Calculated properties

O$_{6}$ScV$_{2}$ [No. 4], temperature: 300, grain: 20 by r2SCAN+U -> r2SCAN+U BTE 4ph share of heat-carrying phonon scattering at T = 300 K 6.2 %, Λ$_{50}$ (r2SCAN+U phonon BTE, 300 K) 12.7 nm